{"compound": "hydroxylated monoclinic HfO2(-111), with 2.3 terminal OH, 2.3 bridging OH and 2.3 H2O per nm²", "system": "recoil ejection of H2O from the surface, kick along the outward normal to the group H2O as a whole, which has 1 O-Hf bond to the surface and whose O lies 0.25 Å below the highest atom, 1.31 nm² cell at 0 K", "method": "r2SCAN+rVV10 on r2SCAN geometries", "remark": "not checked against measurements", "rigid separation energy of neutral H2O from the surface (no atoms relaxed) [eV]": 1.82}